DFT results

| Compound | System | Functional | Remark | Calculated band-gap energy (counting any defect levels) [eV] |
|---|---|---|---|---|
| wurtzite Al0.67Sc0.33N doped with 8.33% B on the cation sites | (0001) film at -1% biaxial strain, one quasi-random Al28Sc16B4N48 cell | HSE06 on r²SCAN+rVV10 geometries | this method missed its lab check | 3.73 |